Calculated properties

When orthorhombic Ba<sub>3</sub>Bi<sub>2</sub> (space group Pnma, No. 62) (temperature: 300, bands: hse06, carriers: holes, doping: 19) is calculated with strained cells' stresses (r2SCAN+rVV10), the longitudinal modulus M passed to AMSET is 42 GPa.
We ran r2SCAN, of the electrons alone, at long wavelengths on trigonal magnesium tetrafluoroborate (space group P-3m1, No. 164) and found that its birefringence Δn is 0.002 and its refractive index (RI) is 1.335.
When cubic Al<sub>3</sub>S<sub>4</sub> (space group Fd-3m, No. 227) (spin-orbit: if heavy) is calculated with anisotropic Eliashberg theory in r2SCAN, the r2SCAN superconducting critical temperature from the anisotropic Eliashberg equations with any spin–orbit coupling (SOC) correction applied is 0.5 K.
When trigonal Mo<sub>2</sub>Si<sub>2</sub>O<sub>7</sub> (space group P-31m, No. 162) is calculated with r2SCAN+U, Reuss's bound at 300 K, the B<sub>Reuss</sub> at room temperature at the r2SCAN+U level is 143.8 GPa.
We ran DFT (r2SCAN) on BaThIr4Ge4 (space group P4/mmm) and found that its volume per atom is 19.6 Å³/atom.
When Ga2As2H2ICl (space group Pm) is calculated with an independent-particle absorption spectrum (r2SCAN, shifted to HSE06's gap), the calculated absorption onset offset E<sub>onset</sub> − E<sub>g</sub> is 0.27 eV, the birefringence (λ = 589 nm) is 0.517 and the RI at 589 nm is 2.65.
When cubic Ni<sub>7</sub>Pt (space group Fm-3m, No. 225) is calculated with DFT (r2SCAN), the net magnetization is 0.70 μB per atom.
When tetragonal Ca<sub>4</sub>YO<sub>5</sub> (space group I4/m, No. 87) is calculated with DFT (r2SCAN), the D<sub>calc</sub> is 3.99 g/cm³, the decomposition energy (negative if stable) is 58 meV atom⁻¹, the atomization energy per atom is 5.83 eV/atom and the density of states at the Fermi level is 0.19 per eV per atom.